an isolated pair of neutral Rb and Rh atoms, lowest electronic state found, spin-unrestricted
functional: scalar-relativistic ωB97M-V
remark: unlike r2SCAN's
net number of unpaired spins (0.4 Å apart): 2